At the PBEsol level, substitutional ruthenium on the tungsten site (next to 8 W) in FeW<sub>3</sub> intermetallic in Fm-3m, no. 225 (substitution level 1/24) shows a near-Fermi-level density of states (DOS, window half-width ≈ 0.4 eV) of 0.817 states/eV per atom, a spin polarization around the Fermi energy of 22.99 %, a total spin magnetic moment of the cell of 14.74 Bohr magnetons and a maximum spin magnetic moment on a single atom of 1.835 Bohr magnetons.
According to PBEsol, substitutional tantalum on the titanium site in TiNi<sub>4</sub>Cu<sub>3</sub> intermetallic in Fmmm, no. 69 (substitution level 1/4) has a near-Fermi-level density of states (DOS, window half-width ≈ 0.4 eV) of 0.628 states/eV per atom.
At the HSE06 level, HfAgZn14 in Amm2 shows a near-Fermi-level density of states (DOS, window half-width ≈ 0.4 eV) of 0.245 states/eV per atom.
According to PBEsol, LaRu<sub>2</sub>Si<sub>2</sub>N in I4/mmm, no. 139 has a near-Fermi-level density of states (DOS, window half-width ≈ 0.4 eV) of 0.387 states/eV per atom, a modulus of rigidity (Hill average) of 63.73 GPa, a Hill-averaged Young's modulus of 171.3 GPa, a single-crystal elastic constant C11 of 248.8 GPa, a single-crystal elastic constant C12 of 128.4 GPa and a single-crystal elastic constant C13 of 156.5 GPa.
At the vdW-DF-cx level, substitutional antimony on the palladium site in titanium palladium germanide TiPdGe in P-62m, no. 189 (x_Sb = 11.1%) shows a near-Fermi-level density of states (DOS, window half-width ≈ 0.4 eV) of 0.697 states/eV per atom.
At the PBEsol level, substitutional zinc on the cobalt site (site 4 of 4) in Co<sub>2</sub>AgCu<sub>2</sub> intermetallic in P3m1, no. 156 (x_Zn = 25%) shows a near-Fermi-level density of states (DOS, window half-width ≈ 0.4 eV) of 0.591 states/eV per atom, a spin polarization around the Fermi energy of -39.08 %, a total spin magnetic moment of the cell of 4.697 Bohr magnetons and a maximum spin magnetic moment on a single atom of 1.644 Bohr magnetons.
At the r2SCAN level, the niobium gold carbide Nb<sub>2</sub>AuC in P6<sub>3</sub>/mmc, no. 194 shows a near-Fermi-level density of states (DOS, window half-width ≈ 0.4 eV) of 0.517 states/eV per atom.
According to HISS, a neutral iridium vacancy in NbIrNi<sub>4</sub> intermetallic in F-43m, no. 216 (24-atom supercell) has a near-Fermi-level density of states (DOS, window half-width ≈ 0.4 eV) of 0.520 states/eV per atom.
At the r2SCAN level, the calcium copper oxide CaCuO<sub>2</sub> in Cmmm, no. 65 shows a near-Fermi-level density of states (DOS, window half-width ≈ 0.4 eV) of 0.273 states/eV per atom.
According to r2SCAN, the cobalt nickel germanide CoNiGe in Pmc2<sub>1</sub>, no. 26 has a near-Fermi-level density of states (DOS, window half-width ≈ 0.4 eV) of 0.775 states/eV per atom.
At the optB88-vdW level, a neutral iridium vacancy in IrRh<sub>2</sub>Al<sub>3</sub> intermetallic in P4/mmm, no. 123 (24-atom supercell) shows a near-Fermi-level density of states (DOS, window half-width ≈ 0.4 eV) of 0.309 states/eV per atom.
At the LDA (VWN) level, La substituting for Ca in CaRhAl5 in P4/mmm (1 in 4) shows a near-Fermi-level density of states (DOS, window half-width ≈ 0.4 eV) of 0.327 states/eV per atom.
According to r²SCAN+rVV10, the iron cobalt silicide Fe<sub>5</sub>Co<sub>6</sub>Si in Immm, no. 71 has a near-Fermi-level density of states (DOS, window half-width ≈ 0.4 eV) of 0.395 states/eV per atom, a spin polarization around the Fermi energy of -27.97 % and a maximum spin magnetic moment on a single atom of 3.138 Bohr magnetons.
According to HSE06, TiNi2Si6 in C2/m has a near-Fermi-level density of states (DOS, window half-width ≈ 0.4 eV) of 0.294 states/eV per atom.
At the r²SCAN+SOC level, the lanthanum silver silicide La<sub>2</sub>AgSi in P2<sub>1</sub>/m, no. 11 shows a near-Fermi-level density of states (DOS, window half-width ≈ 0.4 eV) of 0.908 states/eV per atom.
At the vdW-DF3-opt2 level, a neutral silver vacancy (site 1 of 3) in Ba<sub>2</sub>Ag<sub>4</sub>Ga<sub>3</sub>Al intermetallic in C222, no. 21 (30-atom supercell) shows a near-Fermi-level density of states (DOS, window half-width ≈ 0.4 eV) of 0.607 states/eV per atom.